DFT results

SevenNet-l3i5 (machine-learned potential) run on IrLiO2 (P-3m1) finished: lowest optical phonon at the zone centre (negative if imaginary) = -90.80 cm⁻¹
SOGGA run on NiMo3 (Pm-3n) finished: lowest optical phonon at the zone centre (negative if imaginary) = 118.2 cm⁻¹
PBEsol run on InCsTe2 (I-4m2) finished: lowest optical phonon at the zone centre (negative if imaginary) = 46.39 cm⁻¹
LDA run on AuTlBr4 (C2/m), -2.25% biaxial strain in the (010) plane (remark: doubtful: differences from other cells or methods may come from unequal k-meshes, smearings or other settings) finished: lowest optical phonon at the zone centre (negative if imaginary) = 39.77 cm⁻¹
PET-MAD-S 1.6 (machine-learned potential) run on HfZrCN (Pmma) finished: lowest optical phonon at the zone centre (negative if imaginary) = 136.2 cm⁻¹
HSE06+D3(BJ) run on AuTeH (P-1) finished: lowest optical phonon at the zone centre (negative if imaginary) = 41.87 cm⁻¹
HSE06 run on AgCuCdSiSe4 (I-4), +3.6% uniaxial strain along [110] finished: lowest optical phonon at the zone centre (negative if imaginary) = 37.91 cm⁻¹
r2SCAN run on Zr3Mn2Pd (P4/mmm) finished: lowest optical phonon at the zone centre (negative if imaginary) = 70.98 cm⁻¹
PBEsol run on CuCoHf2 (Fm-3m) finished: lowest optical phonon at the zone centre (negative if imaginary) = 80.03 cm⁻¹
PBEsol run on LiSi2As3 (Imm2), constrained to the LiSi2P3 lattice finished: lowest optical phonon at the zone centre (negative if imaginary) = -31.19 cm⁻¹
r2SCAN run on InRbO2 (R-3m) finished: lowest optical phonon at the zone centre (negative if imaginary) = 80.13 cm⁻¹, mean electronic relative permittivity = 3.752, long-wavelength refractive index (mean over directions) = 1.937, birefringence (extraordinary less ordinary index) = -0.133
r2SCAN run on Pb2CuNi (P-3m1), constrained to the NiCuSb2 lattice finished: lowest optical phonon at the zone centre (negative if imaginary) = 101.4 cm⁻¹